rev-vdW-DF2//r2SCAN+rVV10 predicts that bis(ethylcyclopentadienyl)ruthenium adsorbed on a full inhibitor layer of butylphosphonic acid (bound by BuPO3H2 + OH* → PC4H10O3* + H2O; 5.6 per nm²), less one molecule per cell, on Cu2O(100) with bridging OH at an areal density of 5.6/nm², standing in for copper's native oxide (1.43 nm² supercell) (remark: not checked against measurements; the reference layer relaxed to a lower form) has a molecular adsorption energy (negative if bound) of -0.63 eV.
rev-vdW-DF2//r2SCAN+rVV10 predicts that tricarbonyl(trimethylenemethane)ruthenium adsorbed on bare NiSi(010), in the setting Pnma, whose b is the shortest axis (1.13 nm² cell) (remark: not checked against measurements; a lower, reacted state exists; the adsorbed molecule has a nearly broken bond; the slab has a lower form) has a molecular adsorption energy (negative if bound) of -1.56 eV.
optB88-vdW//r2SCAN+rVV10 gives (cyclopentadienyl)tris(dimethylamido)hafnium adsorbed on a full inhibitor layer of acetic acid (bound by AcOH → C2H3O2* + ½ H2; 7.4 per nm²) on bare tungsten(110) (1.48 nm² supercell) (remark: not checked against measurements) a molecular adsorption energy (negative if bound) of -0.79 eV.
r2SCAN+rVV10 gives dicarbonyl(methylcyclopentadienyl)(nitrosyl)molybdenum adsorbed on amorphous Al2O3 with 7.2 OH per nm² (1.11 nm² cell) (remark: not checked against measurements; one patch of a glass that a learned potential made; the slab has a lower form) a molecular adsorption energy (negative if bound) of -1.10 eV.
rev-vdW-DF2//r2SCAN+rVV10 predicts that (cyclopentadienyl)tris(dimethylamido)hafnium adsorbed on a full inhibitor layer of pyridine (bound by pyridine → pyridine*; 2.5 per nm²) on bare ruthenium(0001) (1.57 nm² supercell) (remark: not checked against measurements) has a molecular adsorption energy (negative if bound) of -0.81 eV.
optB88-vdW//r2SCAN+rVV10 gives bis(acetylacetonato)dicarbonylruthenium adsorbed on a full inhibitor layer of (dimethylamino)trimethylsilane (bound by SiMe3(NMe2) + H* → SiC3H9* + C2H7N; 2.8 per nm²), less one molecule per cell, on OH-terminated amorphous SiO2 (4.1 OH nm⁻²) (1.45 nm² supercell) (remark: not checked against measurements; crowded by its periodic images; one patch of a glass that a learned potential made; the slab has a lower form) a molecular adsorption energy (negative if bound) of -1.00 eV.
rev-vdW-DF2//r2SCAN+rVV10 gives tricarbonyl(trimethylenemethane)ruthenium adsorbed on a full inhibitor layer of (dimethylamino)trimethylsilane (bound by SiMe3(NMe2) + H* → SiC3H9* + C2H7N; 3.4 per nm²), less one molecule per cell, on OH-terminated amorphous TiO2 (4.1 OH nm⁻²) (1.46 nm² supercell) (remark: not checked against measurements; one patch of a glass that a learned potential made) a molecular adsorption energy (negative if bound) of -0.52 eV.
r2SCAN+rVV10 predicts that aniline adsorbed on dimerized Si(100)-(2×1) surface saturated with one H atom per dimer atom (1.18 nm² supercell) (remark: not checked against measurements) has a molecular adsorption energy (negative if bound) of -0.38 eV.
rev-vdW-DF2//r2SCAN+rVV10 predicts that (cyclopentadienyl)tris(dimethylamido)hafnium adsorbed on a full inhibitor layer of 3-hexyne (bound by hexyne + H* → C6H11*; 2.5 per nm²), less one molecule per cell, on OH-terminated amorphous HfO2 (6.7 OH nm⁻²) (1.19 nm² supercell) (remark: not checked against measurements; one patch of a glass that a learned potential made) has a molecular adsorption energy (negative if bound) of -0.98 eV.
optB88-vdW//r2SCAN+rVV10 predicts that pyridine adsorbed on AlN(0001), with NH2 on three in four of the top Al atoms and NH3 on the rest (1.00 nm² cell) (remark: not checked against measurements; the polar slab has an unscreened field) has a molecular adsorption energy (negative if bound) of -0.60 eV.
optB88-vdW//r2SCAN+rVV10 predicts that trimethylgallium adsorbed on TiN (100), bare (1.16 nm² supercell) (remark: not checked against measurements) has a molecular adsorption energy (negative if bound) of -1.33 eV.
ωB97M-V//r2SCAN+rVV10 gives (cyclopentadienyl)tris(dimethylamido)hafnium adsorbed on a full inhibitor layer of pivalic acid (bound by tBuCOOH + NH2* → C5H9O2* + NH3; 3.4 per nm²) on amorphous Si3N4 with 4.3 NH2 and 4.3 NH per nm² (1.16 nm² cell) (remark: not checked against measurements; one patch of a glass that a learned potential made; the slab has a lower form) a molecular adsorption energy (negative if bound) of -0.88 eV.
optB88-vdW//r2SCAN+rVV10 gives tetrakis(dimethylamido)hafnium adsorbed on a full inhibitor layer of butanal (bound by butanal → C4H7O* + ½ H2; 5.9 per nm²) on bare molybdenum(110) (1.54 nm² supercell) (remark: not checked against measurements) a molecular adsorption energy (negative if bound) of -0.77 eV.
rev-vdW-DF2//r2SCAN+rVV10 gives dichlorobis(cyclopentadienyl)hafnium adsorbed on a full inhibitor layer of acetic acid (bound by AcOH → C2H3O2* + ½ H2; 6.7 per nm²), less one molecule per cell, on bare Cu(111) (1.48 nm² cell) (remark: not checked against measurements; the inhibitors move aside, over an unknown barrier) a molecular adsorption energy (negative if bound) of -0.46 eV.
r2SCAN+rVV10 gives PCl3 adsorbed on clean Ge(100)-p(2×2) with buckled dimers (1.28 nm² supercell) a molecular adsorption energy (negative if bound) of -0.95 eV.
rev-vdW-DF2//r2SCAN+rVV10 predicts that H2 adsorbed on disordered RuO2 layer on Ru(0001), with 3.8 OH per nm² (a model of ruthenium's native oxide) (1.57 nm² cell) (remark: not checked against measurements; its electronic state is in doubt; one patch of a glass that a learned potential made) has a molecular adsorption energy (negative if bound) of -0.15 eV.